Calculated properties

compound & case & method & remark & result \\
\hline
the gas-phase ligand exchange Rh(hfac)(CO)2 + Al(CH3)3 → Rh(CH3)(CO)2 + Al(hfac)(CH3)2 & hfac: hexafluoroacetylacetonate & ωB97M-V//ωB97X-D3(BJ) & - & κ_Eck at 100 °C for the highest-lying TS 1; κ_Eck at 200 °C for the highest-lying TS 1; κ_Eck at 300 °C for the highest-lying TS 1; κ_Eck at 400 °C for the highest-lying TS 1 \\
gas-phase reaction MoCl5 + HOSiH2OSiH2OH → Mo(OSiH2OSiH2OH)Cl4 + HCl & second reactant: a molecular model of a pair of neighbouring silanols; surface modeled: silica & ωB97M-V//ωB97X-D3(BJ) & - & κ_Eck at 100 °C for the highest-lying TS 1; κ_Eck at 200 °C for the highest-lying TS 1; κ_Eck at 300 °C for the highest-lying TS 1; κ_Eck at 400 °C for the highest-lying TS 1 \\
ligand-exchange pathway from WCl6 + SiH2Cl2 to WHCl5 + SiHCl3 in the gas phase & - & ωB97M-V//ωB97X-D3(BJ) & - & κ_Eck at 100 °C for the highest-lying TS 1; κ_Eck at 200 °C for the highest-lying TS 1; κ_Eck at 300 °C for the highest-lying TS 1; κ_Eck at 400 °C for the highest-lying TS 1 \\
gas-phase abstraction Ir(EtCp)(cod) + CH3 → Ir(cyclo[CH2CH2CHCHCH2CHCHCH])(EtCp) + CH4 & cod: 1,5-cyclooctadiene & ωB97M-V//ωB97X-D3(BJ) & - & κ_Eck at 100 °C for the highest-lying TS 6.2; κ_Eck at 200 °C for the highest-lying TS 2.9; κ_Eck at 300 °C for the highest-lying TS 2.1; κ_Eck at 400 °C for the highest-lying TS 1.7 \\
gas-phase reaction MoOCl4 + SiF(OH)(OSiH3)2 → MoO(OSiF(OSiH3)2)Cl3 + HCl & second reactant: a molecular model of a silanol beside a fluoride; surface modeled: silica & ωB97M-V//ωB97X-D3(BJ) & - & κ_Eck at 100 °C for the highest-lying TS 1.6; κ_Eck at 200 °C for the highest-lying TS 1.4; κ_Eck at 300 °C for the highest-lying TS 1.2; κ_Eck at 400 °C for the highest-lying TS 1.2 \\
ligand-exchange pathway from AlH(CH3)2 + SiH2I2 to Al(CH3)2I + SiH3I in the gas phase & - & ωB97M-V//ωB97X-D3(BJ) & - & κ_Eck at 100 °C for the highest-lying TS 0.99; κ_Eck at 200 °C for the highest-lying TS 0.99; κ_Eck at 300 °C for the highest-lying TS 0.99; κ_Eck at 400 °C for the highest-lying TS 0.99 \\
gas-phase protolysis Ru(EtCp)2 + HI → Ru(EtCp)I + EtCpH & EtCpH: 1-ethylcyclopentadiene & ωB97M-V//ωB97X-D3(BJ) & - & κ_Eck at 100 °C for the highest-lying TS 1; κ_Eck at 200 °C for the highest-lying TS 1; κ_Eck at 300 °C for the highest-lying TS 1; κ_Eck at 400 °C for the highest-lying TS 1 \\
ligand-exchange pathway from NbF5 + Al(CH3)3 to Nb(CH3)F4 + Al(CH3)2F in the gas phase & - & ωB97M-V//ωB97X-D3(BJ) & - & κ_Eck at 100 °C for the highest-lying TS 1; κ_Eck at 200 °C for the highest-lying TS 1; κ_Eck at 300 °C for the highest-lying TS 1; κ_Eck at 400 °C for the highest-lying TS 1 \\
protolytic elimination of HF from WF6 + HCl to form WClF5 in the gas phase & - & ωB97M-V//ωB97X-D3(BJ) & - & κ_Eck at 100 °C for the highest-lying TS 1.2; κ_Eck at 200 °C for the highest-lying TS 1.1; κ_Eck at 300 °C for the highest-lying TS 1.1; κ_Eck at 400 °C for the highest-lying TS 1.1 \\
gas-phase reaction Hf(MeCp)2(CH3)2 + Si(NH2)4 → Hf(NHSi(NH2)3)(MeCp)2(CH3) + CH4 & second reactant: a molecular model of an amino group; surface modeled: silicon nitride & ωB97M-V//ωB97X-D3(BJ) & - & κ_Eck at 100 °C for the highest-lying TS 4.2; κ_Eck at 200 °C for the highest-lying TS 2.3; κ_Eck at 300 °C for the highest-lying TS 1.7; κ_Eck at 400 °C for the highest-lying TS 1.5 \\
gas-phase ligand exchange Rh(C2H4)2(acac) + Al(CH3)3 → Rh(C2H4)2(CH3) + Al(acac)(CH3)2 & acac: acetylacetonate & ωB97M-V//ωB97X-D3(BJ) & - & κ_Eck at 100 °C for the highest-lying TS 1; κ_Eck at 200 °C for the highest-lying TS 1; κ_Eck at 300 °C for the highest-lying TS 1; κ_Eck at 400 °C for the highest-lying TS 1 \\
the gas-phase reaction Hf(CH3O)(MeCp)2(CH3) + cyclo[CH2SiH2CH2SiH2] → Hf(CH2SiH2CH2SiH2CH3)(CH3O)(MeCp)2 & second reactant: a molecular model of a carbosilane ring of two Si; surface modeled: a low-k organosilicate & ωB97M-V//ωB97X-D3(BJ) & another of the model's groups binds in the highest saddle, which may lie too low & κ_Eck at 100 °C for the highest-lying TS 1; κ_Eck at 200 °C for the highest-lying TS 1; κ_Eck at 300 °C for the highest-lying TS 1; κ_Eck at 400 °C for the highest-lying TS 1 \\
gas-phase reaction WCl5 + SiF(OH)(OSiH3)2 → W(OSiF(OSiH3)2)Cl4 + HCl & second reactant: a molecular model of a silanol beside a fluoride; surface modeled: silica & ωB97M-V//ωB97X-D3(BJ) & - & κ_Eck at 100 °C for the highest-lying TS 1; κ_Eck at 200 °C for the highest-lying TS 1; κ_Eck at 300 °C for the highest-lying TS 1; κ_Eck at 400 °C for the highest-lying TS 1 \\
the gas-phase oxidative addition MoBr4 + H2 → MoH2Br4 & - & ωB97M-V//ωB97X-D3(BJ) & - & Eckart tunneling correction factor for the highest transition state on the singlet pathway at 100 °C 1; Eckart tunneling correction factor for the highest transition state on the singlet pathway at 200 °C 1; Eckart tunneling correction factor for the highest transition state on the singlet pathway at 300 °C 1; Eckart tunneling correction factor for the highest transition state on the singlet pathway at 400 °C 1 \\
gas-phase reaction CH3CH2OH + Si(OCH3)(OSiH3)3 → Si(OH)(OSiH3)3 + CH3CH2OCH3 & second reactant: a molecular model of a methoxy group; surface modeled: silica & ωB97M-V//ωB97X-D3(BJ) & - & κ_Eck at 100 °C for the highest-lying TS 1.4; κ_Eck at 200 °C for the highest-lying TS 1.2; κ_Eck at 300 °C for the highest-lying TS 1.1; κ_Eck at 400 °C for the highest-lying TS 1.1 \\
the gas-phase reaction Mo(MeCp)(CO)(NO) + Si(OH)2(OSiH3)2 → MoH(OSi(OH)(OSiH3)2)(MeCp)(CO)(NO) & second reactant: a molecular model of a geminal silanol; surface modeled: silica & ωB97M-V//ωB97X-D3(BJ) & - & κ_Eck at 100 °C for the highest-lying TS 1; κ_Eck at 200 °C for the highest-lying TS 1; κ_Eck at 300 °C for the highest-lying TS 1; κ_Eck at 400 °C for the highest-lying TS 1 \\
gas-phase oxidative addition Rh(C2H4)Cp + CH4 → RhH(C2H4)(CH3)Cp & - & ωB97M-V//ωB97X-D3(BJ) & - & κ_Eck at 100 °C for the highest-lying TS 1.4; κ_Eck at 200 °C for the highest-lying TS 1.3; κ_Eck at 300 °C for the highest-lying TS 1.2; κ_Eck at 400 °C for the highest-lying TS 1.1 \\
gas-phase protolysis Ru(EtCp)2 + N2H4 → Ru(NH2NH)(EtCp) + EtCpH & EtCpH: 1-ethylcyclopentadiene & ωB97M-V//ωB97X-D3(BJ) & - & κ_Eck at 100 °C for the highest-lying TS 1; κ_Eck at 200 °C for the highest-lying TS 1; κ_Eck at 300 °C for the highest-lying TS 1; κ_Eck at 400 °C for the highest-lying TS 1 \\
gas-phase oxidative addition MoCp2 + H2 → MoH2Cp2 & - & ωB97M-V//ωB97X-D3(BJ) & - & tunneling factor κ from the Eckart model at 100 °C for the triplet pathway's highest transition state 1.1; tunneling factor κ from the Eckart model at 200 °C for the triplet pathway's highest transition state 1.1; tunneling factor κ from the Eckart model at 300 °C for the triplet pathway's highest transition state 1; tunneling factor κ from the Eckart model at 400 °C for the triplet pathway's highest transition state 1 \\
vapor-phase oxidative addition (OA) step PtCl2(CO)2 + H2O → PtH(OH)Cl2(CO)2 & - & ωB97M-V//ωB97X-D3(BJ) & - & κ_Eck at 100 °C for the highest-lying TS 3.7; κ_Eck at 200 °C for the highest-lying TS 2.1; κ_Eck at 300 °C for the highest-lying TS 1.6; κ_Eck at 400 °C for the highest-lying TS 1.4 \\
gas-phase reaction HN(CH3)2 + cyclo[OSiH2OSiH2OSiH2OSiH2] → CH3N(CH3)SiH2OSiH2OSiH2OSiH2OH & second reactant: a molecular model of a siloxane ring of four Si; surface modeled: silica & ωB97M-V//ωB97X-D3(BJ) & - & κ_Eck at 100 °C for the highest-lying TS 1; κ_Eck at 200 °C for the highest-lying TS 1; κ_Eck at 300 °C for the highest-lying TS 1; κ_Eck at 400 °C for the highest-lying TS 1 \\
vapor-phase oxidative addition (OA) step Mo(CO)5 + Si2H6 → Mo(SiH3)2(CO)5 & - & ωB97M-V//ωB97X-D3(BJ) (ωB97X-V for some structures) & - & κ_Eck at 100 °C for the highest-lying TS 1; κ_Eck at 200 °C for the highest-lying TS 1; κ_Eck at 300 °C for the highest-lying TS 1; κ_Eck at 400 °C for the highest-lying TS 1 \\
the gas-phase silylation Ga(CH3)3 + SiH4 → Ga(SiH3)(CH3)2 + CH4 & - & ωB97M-V//ωB97X-D3(BJ) & - & κ_Eck at 100 °C for the highest-lying TS 5; κ_Eck at 200 °C for the highest-lying TS 2.4; κ_Eck at 300 °C for the highest-lying TS 1.8; κ_Eck at 400 °C for the highest-lying TS 1.5 \\
protolytic elimination of HBr from TiBr4 + H2O2 to form Ti(OOH)Br3 in the gas phase & - & ωB97M-V//ωB97X-D3(BJ) & - & κ_Eck at 100 °C for the highest-lying TS 1.4; κ_Eck at 200 °C for the highest-lying TS 1.2; κ_Eck at 300 °C for the highest-lying TS 1.2; κ_Eck at 400 °C for the highest-lying TS 1.1 \\
gas-phase protolysis Ir(MeCp)(chd) + HCOOH → Ir(HCOO)(chd) + MeCpH & MeCpH: 1-methylcyclopentadiene, chd: 1,3-cyclohexadiene & ωB97M-V//ωB97X-D3(BJ) & - & κ_Eck at 100 °C for the highest-lying TS 4.1; κ_Eck at 200 °C for the highest-lying TS 2.4; κ_Eck at 300 °C for the highest-lying TS 1.9; κ_Eck at 400 °C for the highest-lying TS 1.6 \\
reaction of Al(CH3)2Cl with Si2H6 to form Al(SiH3)(CH3)Cl and SiH3CH3 in the gas phase & - & ωB97M-V//ωB97X-D3(BJ) & - & κ_Eck at 100 °C for the highest-lying TS 1.1; κ_Eck at 200 °C for the highest-lying TS 1; κ_Eck at 300 °C for the highest-lying TS 1; κ_Eck at 400 °C for the highest-lying TS 1 \\
bimolecular gas-phase insertion step SiCl2 + MoF6 → Mo(SiCl2F)F5 & - & ωB97M-V//ωB97X-D3(BJ) & - & κ_Eck at 100 °C for the highest-lying TS 1; κ_Eck at 200 °C for the highest-lying TS 1; κ_Eck at 300 °C for the highest-lying TS 1; κ_Eck at 400 °C for the highest-lying TS 1 \\
the gas-phase reaction MoO2Br2 + Si(CH3)(OSiH3)3 → MoO(OSi(OSiH3)3)(CH3)Br2 & second reactant: a molecular model of a methyl; surface modeled: a low-k organosilicate & ωB97M-V//ωB97X-D3(BJ) (ωB97X-V for some structures) & another of the model's groups binds in the highest saddle, which may lie too low & κ_Eck at 100 °C for the highest-lying TS 1; κ_Eck at 200 °C for the highest-lying TS 1; κ_Eck at 300 °C for the highest-lying TS 1; κ_Eck at 400 °C for the highest-lying TS 1 \\
vapor-phase conversion of IrF6 to Ir(N(CH3)2)F5 by ligand exchange with SiH3N(CH3)2 (byproduct SiH3F) & - & ωB97M-V//ωB97X-D3(BJ) & - & Eckart tunneling factor at the highest transition state (100 °C, quartet path) 1; Eckart tunneling factor at the highest transition state (200 °C, quartet path) 1; Eckart tunneling factor at the highest transition state (300 °C, quartet path) 1; Eckart tunneling factor at the highest transition state (400 °C, quartet path) 1 \\
ligand-exchange pathway from SiF4 + Al(CH3)3 to SiF3CH3 + Al(CH3)2F in the gas phase & - & ωB97M-V//ωB97X-D3(BJ) & - & κ_Eck at 100 °C for the highest-lying TS 1; κ_Eck at 200 °C for the highest-lying TS 1; κ_Eck at 300 °C for the highest-lying TS 1; κ_Eck at 400 °C for the highest-lying TS 1 \\
reaction of MoOCl3 with Si2H6 to form MoO(SiH3)Cl2 and SiH3Cl in the gas phase & - & ωB97M-V//ωB97X-D3(BJ) & - & κ_Eck at 100 °C for the highest-lying TS 1; κ_Eck at 200 °C for the highest-lying TS 1; κ_Eck at 300 °C for the highest-lying TS 1; κ_Eck at 400 °C for the highest-lying TS 1 \\
gas-phase silylation Ni(CH2CHCH2)Cp + SiH4 → Ni(CH2CHCH2)(SiH3) + CpH & - & ωB97M-V//ωB97X-D3(BJ) & - & κ_Eck at 100 °C for the highest-lying TS 1; κ_Eck at 200 °C for the highest-lying TS 1; κ_Eck at 300 °C for the highest-lying TS 1; κ_Eck at 400 °C for the highest-lying TS 1 \\